Computed values

- WIrTiAl (F$\bar{4}$3m): HSE06 (remark: without LO-TO splitting) highest zone-center phonon 330 cm-1
- TaPdTe$_3$S (Cm), on the lattice of PtPdTe3S: r2SCAN+D3(BJ) (remark: without LO-TO splitting) highest zone-center phonon 282 cm-1
- CsRb3Fe2O4 (Amm2): r²SCAN (remark: without LO-TO splitting) highest zone-center phonon 765 cm-1
- PbBr3 (C2/m), +2.25% shear strain between [100] and [010]: rVV10 (remark: without LO-TO splitting) highest zone-center phonon 207 cm-1
- GeTiO$_4$ (Cc), on the lattice of GeSiO4: PBEsol (remark: without LO-TO splitting) highest zone-center phonon 1001 cm-1
- V$_3$Ge$_2$Sn (Imm2): r²SCAN (remark: doubtful; without LO-TO splitting) highest zone-center phonon 314 cm-1
- Rh2CuTi3 (Cmmm): PET-OMat-S (machine-learned potential) (remark: without LO-TO splitting) highest zone-center phonon 252 cm-1
- In$_4$N$_3$P (P$\bar{4}$3m): PBEsol (remark: without LO-TO splitting) highest zone-center phonon 488 cm-1
- WO3 (P-421m), +1.5% biaxial strain in the (001) plane, other dimensions held: B3LYP (remark: without LO-TO splitting) highest zone-center phonon 1025 cm-1
- Pb$_2$HfSnO$_6$ (Imm2), on the lattice of Pb2HfTiO6: PBEsol (remark: without LO-TO splitting) highest zone-center phonon 881 cm-1
- CdZnSeTe (I2$_1$2$_1$2$_1$), at 2 GPa: PBEsol (remark: without LO-TO splitting) highest zone-center phonon 215 cm-1
- VPd (Pmma), +0.75% uniaxial strain along [100]: MACE-MPA-0 (machine-learned potential) (remark: without LO-TO splitting) highest zone-center phonon 192 cm-1